Sr3Tl2As4 [C2/m, No. 12]
functional: DFT (r2SCAN)
DOS near EF (about ±0.2 eV): 0.104 states/eV per atom

gallium phosphide [Fm-3m, No. 225], cell parameters taken from InP
functional: DFT (r2SCAN)
DOS near EF (about ±0.2 eV): 0.655 states/eV per atom
average Fermi velocity: 7.254 10⁵ m/s

Sn2Si2CGe3 [Pmm2]
functional: vdW-DF3-opt2
DOS near EF (about ±0.2 eV): 0.148 states/eV per atom

Sc2AsS [R-3m]
functional: DFT (r2SCAN)
DOS near EF (about ±0.2 eV): 0.373 states/eV per atom
average Fermi velocity: 6.306 10⁵ m/s
free-carrier plasma energy averaged over all directions: 4.956 eV
in-plane Drude plasma frequency: 4.875 eV
Drude plasma frequency for light polarized along c: 5.115 eV
⟨ρλ⟩ (orientational average): 14.13 10⁻¹⁶ Ω m²

IrNiSi4 [R-3m, No. 166]
functional: DFT (PBEsol)
DOS near EF (about ±0.2 eV): 0.224 states/eV per atom
G_Hill: 45.07 GPa
Young's modulus (Voigt–Reuss–Hill average): 124.6 GPa
second-order elastic constant C11: 236.6 GPa
second-order elastic constant C12: 146.6 GPa
second-order elastic constant C13: 136.2 GPa

Al2TaC3 [P-3m1, No. 164]
functional: MS0
DOS near EF (about ±0.2 eV): 0.271 states/eV per atom

YPt2Pd [P4/mmm, No. 123]
functional: DFT (PBEsol)
DOS near EF (about ±0.2 eV): 0.744 states/eV per atom
average Fermi velocity: 3.740 10⁵ m/s
G_Hill: 77.49 GPa
Young's modulus (Voigt–Reuss–Hill average): 203.2 GPa
second-order elastic constant C11: 252.7 GPa
second-order elastic constant C12: 144.9 GPa

Hf3S2SeTe3 [R3, No. 146], -3% biaxial (0001) strain at constant perpendicular cell length
functional: mBEEF
DOS near EF (about ±0.2 eV): 0.234 states/eV per atom

Y3HfZn4 [P4/mmm, No. 123]
functional: DFT (r2SCAN)
DOS near EF (about ±0.2 eV): 0.790 states/eV per atom

VIr3 [P6_3/mmc, No. 194]
functional: hybrid DFT (HSE06)
remark: doubtful
DOS near EF (about ±0.2 eV): 0.301 states/eV per atom

Au2In [Fd-3m, No. 227]
functional: DFT (LDA)
DOS near EF (about ±0.2 eV): 0.427 states/eV per atom

RhAl3 [Pmmn, No. 59]
functional: DFT (r2SCAN)
DOS near EF (about ±0.2 eV): 0.109 states/eV per atom
energy relative to the P63/mmc phase: 77.35 meV/atom